DFT results

Calculations on orthorhombic K<sub>2</sub>CoP<sub>2</sub> [Cmcm] with DFT (r2SCAN) yield a ρ of 2.70 g/cm3, an energy above the convex hull of competing phases of 76 meV atom⁻¹, an E<sub>coh</sub> of 3.10 eV atom⁻¹ and a total density of states (TDOS) at E<sub>F</sub> of 0.14 per eV per atom. With r2SCAN+U, we obtain for CoRuBr6 [C2] (remark: the magnetic order is undecided) a highest magnetic moment on any atom of 2.64 μB and a J<sub>s</sub> of 0.05 T. Calculations on Ca2MnSb2 [Ibam] with DFT (r2SCAN) yield a net magnetic moment μ of 0.0 μ_B/atom. Calculations on tetragonal ZnMnFeF<sub>6</sub> [P4<sub>2</sub>nm] with r2SCAN+U yield a largest altermagnetic band splitting of 0.36 eV, a mean altermagnetic spin-splitting energy ⟨ΔE⟩ of 0.064 eV and a stabilization energy of the best altermagnetic state over the best non-altermagnetic state of 0.9 meV per magnetic atom.